Compound & Space group & Case & Theory & Remark & Result \\
\hline
C & Fd-3m & complex formed by a C interstitial and a substitutional Si dopant, lowest formation energy configuration for each q & HSE06 & - & minimum principal component of the elastic dipole tensor for q = 0 (positive = expansive) 37.4 eV; intermediate principal elastic dipole component, charge 0 (sign convention: positive = expansive) 42.8 eV; largest principal value of the elastic dipole tensor in charge state 0 (positive for lattice expansion) 87.8 eV \\
a-InGaZnO4 with 6.9 surface OH sites per nm² & - & band of the O-H stretch of hydrogen-bonded OH bonded to Ga and In (one mode per cell) at the reacting site before the step O-H* + O-SiMe2(NMe2)* → (O)2SiMe2* + HNMe2 (earlier: SiMe2(NMe2)2 binds at O-H and loses NMe2 as HNMe2), in-plane cell area of 1.2 nm² & rev-vdW-DF2 & one small patch, and a learned potential made the glass & ⟨d⟩ of the stretching bonds 1.045 Å \\